First-principles data

At the r2SCAN+U level, NiTeO4 (P21/c, no. 14) (temperature: 300, grain: 20) (remark: without scattering by spins) shows a largest eigenvalue of κ_lat (r2SCAN+U, phonon BTE, T = 300 K) of 25.90 W/m·K, an average κL at room temperature without isotope scattering (r2SCAN+U, phonon BTE) of 20.08 W/m·K, an a-axis lattice thermal conductivity κ_lat at room temperature (r2SCAN+U, phonon BTE) of 15.87 W/m·K, a lattice thermal conductivity along the b axis at room temperature (BTE, r2SCAN+U) of 16.92 W/m·K and a lattice thermal conductivity along the c axis at room temperature (BTE, r2SCAN+U) of 24.33 W/m·K.

At the r2SCAN+U level, Gd3CuO6 (P-1, no. 2) (temperature: 300) (remark: without scattering by spins) shows a largest eigenvalue of κ_lat (r2SCAN+U, phonon BTE, T = 300 K) of 3.75 W/m·K, an average κL at room temperature without isotope scattering (r2SCAN+U, phonon BTE) of 3.39 W/m·K, an a-axis lattice thermal conductivity κ_lat at room temperature (r2SCAN+U, phonon BTE) of 3.54 W/m·K, a lattice thermal conductivity along the b axis at room temperature (BTE, r2SCAN+U) of 3.71 W/m·K and a lattice thermal conductivity along the c axis at room temperature (BTE, r2SCAN+U) of 2.96 W/m·K.

At the r2SCAN+U level, Cu2CoB2O6 (P21/c, no. 14) (remark: without scattering by spins) shows a largest eigenvalue of κ_lat (r2SCAN+U, phonon BTE, T = 300 K) of 5.40 W/m·K and an average κL at room temperature without isotope scattering (r2SCAN+U, phonon BTE) of 4.06 W/m·K.

At the r2SCAN+U+rVV10 level, ScTe2 (Pnma, no. 62) (temperature: 300) shows a largest eigenvalue of κ_lat (r2SCAN+U, phonon BTE, T = 300 K) of 3.40 W/m·K, an average κL at room temperature without isotope scattering (r2SCAN+U, phonon BTE) of 2.17 W/m·K, a four-phonon scattering fraction for heat-carrying modes at room temperature from the Boltzmann transport equation with r2SCAN+U of 8.5 %, a Λ50 (r2SCAN+U phonon BTE, 300 K) of 34.4 nm, an a-axis lattice thermal conductivity κ_lat at room temperature (r2SCAN+U, phonon BTE) of 1.39 W/m·K and a lattice thermal conductivity along the b axis at room temperature (BTE, r2SCAN+U) of 3.40 W/m·K.

According to r2SCAN+U, double perovskite Ba2NiMoO6 (temperature: 300, grain: 50) (remark: without scattering by spins) has a largest eigenvalue of κ_lat (r2SCAN+U, phonon BTE, T = 300 K) of 6.58 W/m·K, an average κL at room temperature without isotope scattering (r2SCAN+U, phonon BTE) of 6.68 W/m·K, an a-axis lattice thermal conductivity κ_lat at room temperature (r2SCAN+U, phonon BTE) of 6.58 W/m·K, a lattice thermal conductivity along the b axis at room temperature (BTE, r2SCAN+U) of 6.58 W/m·K and a lattice thermal conductivity along the c axis at room temperature (BTE, r2SCAN+U) of 6.58 W/m·K.

At the r2SCAN+U level, MgNi4O8 (Imm2) (temperature: 300) (remark: without scattering by spins) shows a largest eigenvalue of κ_lat (r2SCAN+U, phonon BTE, T = 300 K) of 20.57 W/m·K, an average κL at room temperature without isotope scattering (r2SCAN+U, phonon BTE) of 18.37 W/m·K, an a-axis lattice thermal conductivity κ_lat at room temperature (r2SCAN+U, phonon BTE) of 17.32 W/m·K, a lattice thermal conductivity along the b axis at room temperature (BTE, r2SCAN+U) of 20.57 W/m·K and a lattice thermal conductivity along the c axis at room temperature (BTE, r2SCAN+U) of 16.34 W/m·K.

At the r2SCAN+U level, BaHo2NiO5 (Immm, no. 71) (temperature: 300) (remark: without scattering by spins) shows a largest eigenvalue of κ_lat (r2SCAN+U, phonon BTE, T = 300 K) of 4.05 W/m·K, an average κL at room temperature without isotope scattering (r2SCAN+U, phonon BTE) of 3.48 W/m·K, an a-axis lattice thermal conductivity κ_lat at room temperature (r2SCAN+U, phonon BTE) of 4.05 W/m·K, a lattice thermal conductivity along the b axis at room temperature (BTE, r2SCAN+U) of 3.58 W/m·K and a lattice thermal conductivity along the c axis at room temperature (BTE, r2SCAN+U) of 2.78 W/m·K.

According to r2SCAN+U, ilmenite-type NiTiO3 (temperature: 300, grain: 1) (remark: without scattering by spins) has a largest eigenvalue of κ_lat (r2SCAN+U, phonon BTE, T = 300 K) of 12.58 W/m·K, an average κL at room temperature without isotope scattering (r2SCAN+U, phonon BTE) of 12.31 W/m·K, an a-axis lattice thermal conductivity κ_lat at room temperature (r2SCAN+U, phonon BTE) of 11.99 W/m·K, a lattice thermal conductivity along the b axis at room temperature (BTE, r2SCAN+U) of 11.99 W/m·K and a lattice thermal conductivity along the c axis at room temperature (BTE, r2SCAN+U) of 12.58 W/m·K.

At the r2SCAN+U+rVV10 level, MgSO4 (Cmcm, no. 63) (temperature: 300) shows a largest eigenvalue of κ_lat (r2SCAN+U, phonon BTE, T = 300 K) of 14.68 W/m·K, an average κL at room temperature without isotope scattering (r2SCAN+U, phonon BTE) of 10.85 W/m·K, a four-phonon scattering fraction for heat-carrying modes at room temperature from the Boltzmann transport equation with r2SCAN+U of 9.1 %, a Λ50 (r2SCAN+U phonon BTE, 300 K) of 21.0 nm, an a-axis lattice thermal conductivity κ_lat at room temperature (r2SCAN+U, phonon BTE) of 14.68 W/m·K and a lattice thermal conductivity along the b axis at room temperature (BTE, r2SCAN+U) of 8.87 W/m·K.

According to r2SCAN+U, In3VO6 (Ia-3) (temperature: 300) (remark: without scattering by spins) has a largest eigenvalue of κ_lat (r2SCAN+U, phonon BTE, T = 300 K) of 1.92 W/m·K, an average κL at room temperature without isotope scattering (r2SCAN+U, phonon BTE) of 1.93 W/m·K, an a-axis lattice thermal conductivity κ_lat at room temperature (r2SCAN+U, phonon BTE) of 1.92 W/m·K, a lattice thermal conductivity along the b axis at room temperature (BTE, r2SCAN+U) of 1.92 W/m·K and a lattice thermal conductivity along the c axis at room temperature (BTE, r2SCAN+U) of 1.92 W/m·K.

According to r2SCAN+U, Mg3FeO4 (C2/m, no. 12) (temperature: 300) (remark: without scattering by spins) has a largest eigenvalue of κ_lat (r2SCAN+U, phonon BTE, T = 300 K) of 24.11 W/m·K, an average κL at room temperature without isotope scattering (r2SCAN+U, phonon BTE) of 20.62 W/m·K, an a-axis lattice thermal conductivity κ_lat at room temperature (r2SCAN+U, phonon BTE) of 19.69 W/m·K, a lattice thermal conductivity along the b axis at room temperature (BTE, r2SCAN+U) of 16.63 W/m·K and a lattice thermal conductivity along the c axis at room temperature (BTE, r2SCAN+U) of 23.04 W/m·K.

According to r2SCAN+U, Fe2GeO5 (Pnnm, no. 58) (temperature: 300) (remark: without scattering by spins) has a largest eigenvalue of κ_lat (r2SCAN+U, phonon BTE, T = 300 K) of 7.00 W/m·K, an average κL at room temperature without isotope scattering (r2SCAN+U, phonon BTE) of 5.89 W/m·K, an a-axis lattice thermal conductivity κ_lat at room temperature (r2SCAN+U, phonon BTE) of 4.17 W/m·K, a lattice thermal conductivity along the b axis at room temperature (BTE, r2SCAN+U) of 7.00 W/m·K and a lattice thermal conductivity along the c axis at room temperature (BTE, r2SCAN+U) of 6.33 W/m·K.